Computed values

optPBE-vdW run on SrCaAg in I4mm finished: heat of formation = -0.2 eV atom⁻¹
BEEF-vdW run on barium gold vanadium selenide (BaAu2VSe4) in I222 (remark: doubtful: it includes the strain energy of another functional's geometry) finished: heat of formation = -0.8 eV atom⁻¹
HSE06 hybrid DFT run on Nb-Rh-Al compound NbRh2Al in P4/mmm (remark: doubtful: it includes the strain energy of another functional's geometry) finished: heat of formation = -1.0 eV atom⁻¹
rev-vdW-DF2 run on Hf-Ru-Pd compound Hf3Ru2Pd in P4/mmm (remark: doubtful: it includes the strain energy of another functional's geometry) finished: heat of formation = -0.8 eV atom⁻¹
vdW-DF2 run on Ta-Mo-Ga compound Ta2MoGa2 in P4/mbm (remark: doubtful: it includes the strain energy of another functional's geometry) finished: heat of formation = 0.0 eV atom⁻¹
MACE-MPA-0 (machine-learned potential) run on Sr-Sc-Hf-Pt compound SrScHfPt2 in I-4m2 finished: heat of formation = -0.9 eV atom⁻¹
PET-OMat-S (machine-learned potential) run on calcium platinum boride (CaPt6B2) in P6/mmm finished: heat of formation = -0.6 eV atom⁻¹
DFT-LDA run on Hg5Se3Te2 in Imm2 (remark: doubtful: it includes the strain energy of another functional's geometry) finished: heat of formation = -0.2 eV atom⁻¹
r2SCAN+rVV10 run on TaMo3Se8 in Pm finished: heat of formation = -0.8 eV atom⁻¹
PET-OMat-S (machine-learned potential) run on LaYFe2CGe2 in Cm finished: heat of formation = -0.6 eV atom⁻¹
MS1 run on cobalt nickel silicide (Co2Ni3Si10) in I4/mmm (remark: doubtful: it includes the strain energy of another functional's geometry) finished: heat of formation = -0.3 eV atom⁻¹
r2SCAN meta-GGA run on hafnium zirconium titanium nitride (HfZr2TiN4) in P3m1 finished: heat of formation = -1.8 eV atom⁻¹